We ran LAK on r2SCAN geometries on the 24 Zn atoms in non-crystalline Ga-Zn oxide of metal composition Ga:Zn = 2:1 (defect-free, melt-quenched sample 5) (remark: such values missed their lab check; a learned potential made the glass) and found that its mean absolute ⁶⁷Zn quadrupolar coupling constant C_Q over all sites is 23.9 MHz, its ⁶⁷Zn QCC C_Q (mean magnitude over the 20 atoms with oxygen coordination number 4) is 23.9 MHz and its ⁶⁷Zn QCC C_Q (mean magnitude over the 3 atoms with oxygen coordination number 5) is 23.7 MHz.